Simulation summary

formula, space group, method, remark, result
Dion–Jacobson CsBa₂Ta₃O₁₀, -, HSE06, -, calculated smallest direct gap 3.81 eV
tetragonal LiMn₂RhN, P4/mmm, r2SCAN, -, formation energy -0.45 eV atom⁻¹
tetragonal Li₇Rh, I4₁/amd, r2SCAN, -, volume per atom 16.3 Å3/atom
cubic Mn₃Rh₄As, Im3̄m, r2SCAN, -, volume per atom 14.0 Å3/atom
monoclinic Li₂ZnAl₂S₅, C2, r2SCAN, -, formation energy -1.35 eV atom⁻¹
monoclinic MgNi₅O₆, C2/m, r2SCAN+U, the magnetic order is undecided, magnetic moment per atom 0.17 μ_B/atom
monoclinic BeMnSiO₄, Pc, r2SCAN+U, -, density 3.35 g/cm³
monoclinic KPt₂IrS₆, C2/m, r2SCAN, -, energy released on O₂ uptake 4.45 eV per molecule; relative mass taken up as O₂ in the first step 3.9 %